First-principles data

With LAK on r2SCAN geometries, we obtain for a Zn atom (bonded to 4 O; 2.55 Å from the defect) at interstitial H (charge +1; as a hydroxyl; nearest metals Zn at 2.5 Å, Zn at 2.6 Å, Zn at 2.6 Å, Zn at 2.7 Å and Zn at 2.7 Å) in amorphous GaZnO_x (Ga/Zn = 1/5) (remark: such values missed their lab check; a learned potential made the glass; includes a lasting rearrangement of the glass) a ⁶⁷Zn C_Q of 37.5 MHz.

With DFT-PBEsol, we obtain for the band of the C-C stretch of CH bonded to two C (mixed with the bend of CH bonded to two C; the 3rd highest in wavenumber of 4 such; one mode per cell) at the reacting site after the step Si-H* + SiPh(OMe)3 → Si-SiPh(OMe)2* + MeOH on hydrogen-terminated silicon (100)-(2×1) with one hydrogen atom at each end of every dimer (A_cell = 1.2 nm²) (remark: not checked against measurements; the product may have lower forms; rough, from few k-points) a total in-plane IR intensity per cell (both components added) of 0.3 km/mol.

Calculations on a C atom (bonded to 2 H, O and C) of intact adsorbed EtOH on clean α-Al2O3(1-102) surface (adsorbed at an areal density of 0.82/nm²) with r2SCAN on r2SCAN+rVV10 geometries yield a net Bader charge of the carbon atom in the ground state of 0.53 e, an atoms-in-molecules (AIM) charge on C with the core vacancy present and its charge counted of -0.56 e and a Bader electron gain ΔN of the adsorbate in response to core ionization (overestimates the transferred charge) of 0.13.

With DFT-r2SCAN, we obtain for interstitial palladium diffusion in tungsten silicide (WSi2) (#139) a Bader charge of Pd in the lowest-energy configuration of -2.50 e, a Pd magnetic moment in the lowest-energy configuration of 0 μB, a relaxation volume in the lowest-energy state of 25.1 Å³, a nearest palladium-silicon separation in the lowest-energy state of 2.16 Å and a nearest palladium-tungsten separation in the lowest-energy state of 2.66 Å.

Calculations on Mg/Ti co-substituted AlN in the layered hexagonal phase, kept flat, with cation-site fractions of 8.33% and 8.33%, respectively (epitaxially strained to the (0001) plane of the wurtzite phase at +3% biaxial strain, single Al40Mg4Ti4N48 SQS) with DFT (LDA) (remark: not checked against measurements) yield an energy relative to the wurtzite film of 88.3 meV per formula unit.

Calculations on the conversion of adsorbed Rh(acac)3 into adsorbed Rh(acac)2 plus adsorbed acac on Rh(111) covered beforehand with 3.2 C2H5 per nm² (1.57 nm² cell, acac: acetylacetonate) with harmonic transition-state theory on r2SCAN+rVV10//rev-vdW-DF2 (remark: the same calculation in rev-vdW-DF2 missed its lab check on clean surfaces' barriers; the energy of spin polarization is rev-vdW-DF2's; any barrier to entering the layer is left out; DFT didn't follow the whole path; the slab's lower magnetic state isn't used; may be too fast, as any rise to the separated fragments isn't counted) yield a log10 of the reactive sticking probability at 300 °C, assuming no blocking by the layer of -2.4.

Calculations on oxygen vacancy with incorporated fluorine near the interface between amorphous La2O3 and the amorphous SiO2 beneath it (a-La2O3 side of interface 1, d = 6.1 Å) with DFT-r2SCAN (remark: one site in one model; a metastable level in HSE06; includes a wider rearrangement of the stack; involves a charge at which the stack's own anions bond to each other; the same calculation in HSE06 missed its lab check) yield an ε(+3/+2) − E_VBM, a-La2O3 of 0.97 eV.

With DD-r2SCAN + one-dimensional multiphonon theory with HSE06 coupling, we obtain for Mg on Hf's site next to Ti on Hf's site in monoclinic HfO2 (P21/c) (net spin 0 μB at charge -2 and 1 μB at charge -3) (remark: the pair isn't bound at some charges; such values missed their lab check badly, and real capture can be far faster) a σn(T = 300 K) for direct multiphonon capture of an electron at a defect of charge -2 of 1.8e-20 cm².

Calculations on the band of the symmetric C-H stretch of CH3 bonded to N (2 modes per cell) at the reacting site after the step O-SiMe3* + Sn(NMe2)4 → O-Sn(NMe2)3* + SiMe3(NMe2) (earlier: SiMe3(NMe2) binds at O-H and loses NMe2 as HNMe2) on α-cristobalite SiO2(101) with 4.9 single silanols per nm² (1.6 nm² cell) with r2SCAN+rVV10 (remark: the product may have lower forms) yield an avg. bond length (stretching bonds) of 1.098 Å and a Cartesian interatomic force constant along the bond of 28.2 eV/Å².

Calculations on dissociative electron capture by MoF5(SH) in the gas phase giving MoF5 + SH⁻ with CCSD(T)//ωB97X-D3(BJ) (remark: not checked against measurements; some of this molecule's thresholds have a large triples correction) yield a 0 K thermochemical threshold energy of -0.92 eV.

With HSE06 on r2SCAN geometries, we obtain for an O atom (bonded to 2 In and 1 Ga; 2.66 Å from the defect) at an O vacancy (charge 0; the missing O was bonded to 1 In and 2 Ga; nearest metals Ga at 1.5 Å, Ga at 1.7 Å, In at 2.3 Å, In at 3.5 Å and In at 3.6 Å) in amorphous InGaO_x (In/Ga = 1/1) (remark: such values missed their lab check; a learned potential made the glass) a ¹⁷O QCC (C_Q) of 6.26 MHz.

Calculations on the point defect Y_{Ga} in α-GaN (charge state q = 0) with r2SCAN + T-matrix (remark: not checked against measurements) yield a lowest resonance frequency of phonon scattering from scattering phase shifts, sharp and broad resonances alike of 3.2 THz.

With r2SCAN-D4//ωB97X-D3(BJ), we obtain for the dissociation of gaseous Fe(CO)4(PF3) into Fe(CO)3(PF3) and CO (remark: not checked against measurements; the double hybrid and the other functionals disagree; a ground state's spin is unsure) a BDE at 0 K of 1.91 eV.

Calculations on a Ga atom (bonded to 4 O; 3.54 Å from the defect) at an O vacancy holding one H (charge +1; as H on metal; the missing O was bonded to 1 Ga and 3 Zn; nearest metals Ga at 1.7 Å, Zn at 2.0 Å, Zn at 2.1 Å, Zn at 2.6 Å and Zn at 3.4 Å) in In-Ga-Zn oxide (amorphous, 1:3:6 metal atomic ratio) with DFT-r2SCAN (remark: such values missed their lab check; a learned potential made the glass) yield a quadrupole interaction constant C_Q of the ⁷¹Ga nucleus of 14.3 MHz and an asymmetry ηQ of the quadrupole coupling tensor of 0.87.

With r2SCAN+rVV10//rev-vdW-DF2, we obtain for HCOOH* → COOH* + H* on Cp-precovered Ru(0001) (1.3 Cp/nm²) (lateral cell area: 1.59 nm²) (remark: not checked against measurements) a surface reaction energy ΔE, each adsorbate in its own cell of -0.98 eV.

Calculations on HCOOH adsorbed on the clean InP(110) surface (molecularly adsorbed at 0.68 per nm²) with r2SCAN+rVV10 (remark: this method missed its lab check) yield an adsorption energy (negative if bound) of -0.99 eV.

With r2SCAN ΔSCF on r2SCAN+rVV10 geometries, we obtain for a C atom (in C4H10AlO; bonded to H, O and 2 C) of reacted AlMe2(OiPr) (split into C4H10AlO (on Ge and Si) and CH3 (on Si)) on bare Si0.5Ge0.5(100), with buckled dimers (p(2×2)) (coverage 0.82 per nm²) (remark: not checked against measurements; one random arrangement of the alloy; other products may be lower) an initial-state part of the C 1s shift (relative to C bonded to H, O and 2 C in gaseous AlMe2(OiPr)) of 2.08 eV.

Calculations on the first intermediate formed when OH⁻ cleaves the Si-N bond of Si(NH2)3-NH2 (a silicon nitride model cluster) in water (1 further explicit water, etchant at 1 mol/L, associative path; at this point: adduct) with B3LYP-D4/C-PCM yield a length of the Si–N bond to the leaving group of 1.771 Å, a new Si–O bond length of 1.829 Å and an angle between the newly formed bond and the leaving-group bond of 90 °.

With PBE0-D3(BJ)//ωB97X-D3(BJ), we obtain for the bimolecular oxidative-addition reaction between CuI(g) and CH3CH2I(g) producing Cu(C2H5)I2(g) (remark: the same calculation in ωB97M-V missed its lab check on transition metals' reaction enthalpies; a species has a lower, rearranged form; the path may end in a higher isomer of the product; a species is a high-lying triplet, not what would really form) an enthalpy change from reactants to products at 298 K of 33.2 kJ mol⁻¹.

Calculations on polar orthorhombic (Pca21) ZrO2 ((101) film at -2% in-plane biaxial strain, single-domain switching, cross-plane oxygen motion through Pbcm) with HSE06 on r2SCAN+rVV10 geometries yield a calculated energy gap (at the transition state) of 5.54 eV.

Calculations on a polar o-phase (Pca21) ZrO2 (001) film with 6 layers of metal ions and vacuum on both sides (polar c axis, 1×2 cell, 2 OH⁻ on the P+ face and 2 H⁺ on the P− face, 1 Ba_Zr + 1 V_O per 53 Å² cell, Ba in the outermost cation layer of the P+ face) with one-shot HSE06 on r2SCAN+rVV10 orbitals and geometries (remark: the same calculation in r2SCAN+rVV10 missed its lab check; includes a lasting rearrangement of the host) yield a Ba segregation energy, middle-of-film reference, negative if energetically favored of -2.108 eV per Ba.

With DFT-r2SCAN, we obtain for zinc sulfide (ZnS) (#186) (wurtzite-type, stretched along [0001] with transverse and shear stresses relaxed to zero) a [2-1-10] lateral strain at a longitudinal tensile strain of 13.3% of -1.9 % and a [2-1-10] lateral strain at a longitudinal tensile strain of 15% of -1.7 %.

With HSE06 on r2SCAN geometries, we obtain for an O atom (bonded to 4 In; 3.93 Å from the defect) at interstitial H (charge +1; as a hydroxyl; nearest metals In at 2.4 Å, In at 2.6 Å, In at 2.6 Å, In at 2.8 Å and In at 2.9 Å) in amorphous InGaO_x (In/Ga = 3/1) (remark: such values missed their lab check; a learned potential made the glass) a ¹⁷O QCC (C_Q) of -2.89 MHz.

Calculations on H2O* → OH* + H* on Mo(110) precovered with 8.9 Cl/nm² (lateral cell area: 1.12 nm²) with optB88-vdW//rev-vdW-DF2 (remark: the same calculation in rev-vdW-DF2 missed its lab check on clean surfaces' barriers; the barrier may be too high, as the path starts above the reactants' lowest state; the layer rearranges into a higher form than its reference, and a lower one may exist; it binds differently on the clean surface) yield a transition-state energy relative to that on the clean surface, both referenced to the gas phase of 1.20 eV.